Task: estimate the r2SCAN result for Co<sub>3</sub>Fe<sub>4</sub> [I4/mmm, tetragonal].
Answer: total magnetic moment per atom 2.44 Bohr magnetons per atom

Q: What does r2SCAN give for ordered Sn<sub>0.5</sub>Ge<sub>0.5</sub>Te [Cm, monoclinic]?
A: The total magnetic moment per atom is 0.00 Bohr magnetons per atom.

Q: What does r2SCAN give for HfGeS<sub>3</sub> [Pnma, orthorhombic]?
A: The total magnetic moment per atom is 0.00 Bohr magnetons per atom.

Task: estimate the r2SCAN result for inverse perovskite TlCa<sub>3</sub>N.
Answer: total magnetic moment per atom 0.00 Bohr magnetons per atom

Task: estimate the HSE06 result for alpha-PbO2-type manganese(II) fluoride.
Answer: total magnetic moment per atom 0.00 Bohr magnetons per atom

Task: estimate the HSEsol result for monoclinic BaYZrN3 [C2/c].
Answer: total magnetic moment per atom 0.00 Bohr magnetons per atom

Q: What does PBEsol give for NbTi<sub>2</sub>N<sub>4</sub> [Cmmm, orthorhombic]?
A: The total magnetic moment per atom is 0.00 Bohr magnetons per atom.

Task: estimate the r2SCAN result for VPtB<sub>5</sub>P<sub>6</sub>O<sub>26</sub> [P2, monoclinic].
Answer: total magnetic moment per atom 0.00 Bohr magnetons per atom

Task: estimate the r2SCAN+U result for ScWO4 [Cmmm].
Answer: total magnetic moment per atom 0.00 Bohr magnetons per atom

Q: What does r2SCAN give for In<sub>2</sub>Nb<sub>3</sub>ZrC<sub>2</sub> [P3m1, trigonal]?
A: The total magnetic moment per atom is 0.00 Bohr magnetons per atom.

Task: estimate the r2SCAN result for AlNi<sub>2</sub>PrSi<sub>2</sub> [Cmmm, orthorhombic] (remark: 4f moments left out).
Answer: total magnetic moment per atom 0.00 Bohr magnetons per atom

Task: estimate the r2SCAN result for KMg3AlSi3O10(OH)2 [P1].
Answer: total magnetic moment per atom 0.00 Bohr magnetons per atom